First-principles data

When unstrained SiO2 (amorphous, fused silica) is measured, the band gap is 8.7 eV. According to BLYP, SiO2 (silica) [C2221, #20] (+4.5% uniaxial strain along [001]) (remark: doubtful: the cell's symmetry or starting geometry may have kept it from a lower structure) has a theoretical electronic band gap of 5.61 eV.